Simulation summary

- rocksalt magnesium oxide, (Hᵢ–F_O) defect complex, charge +1, spin 1/2, about C3v symmetry, nucleus: Mg with 1 H at 2.00 Å and 6 O at 2.08 to 2.16 Å, 2.0 Å from the atom with the most spin: HSE06 (remark: this charge is never the stable one; the isotropic part lacks core polarization) principal value of A(²⁵Mg) with the lowest magnitude 3.02 MHz, ²⁵Mg principal hyperfine coupling constant of intermediate magnitude 3.68 MHz, principal value of A(²⁵Mg) with the greatest magnitude 3.68 MHz